Simulation summary

We ran r2SCAN+rVV10 on Al$_{2}$CoSe$_{4}$ (I-4) and found that its V/N is 24 Å^3/atom. When Be$_{2}$MgH$_{6}$ (P2$_{1}$/c) is calculated with hybrid DFT (HSE06), the computed band-gap energy is 5.8 eV. When AlIrMn (I4/mmm) is calculated with DFT (r2SCAN), the V/N is 14 Å^3/atom. We ran DFT (r2SCAN) on PdCuAgO$_{2}$ (C2/m) and found that its net spin moment is 0.0 μB/atom. When the (-111) surface of LaFe4Al8 (P1) is calculated with DFT (r2SCAN), the surface energy σ is 1.4 J m⁻². We ran r2SCAN+rVV10 on Mg$_{3}$K$_{2}$SiAs$_{4}$ (C222) and found that its bulk elastic modulus is 28 GPa. When KSrGeNbO$_{6}$ (F-43m) is calculated with DFT (r2SCAN), the modulus of elasticity in shear is 124 GPa and the tensile modulus is 306 GPa. We ran r2SCAN+U on TiCrCuO$_{4}$ (Cm) and found that its formation enthalpy is -2.4 eV/atom.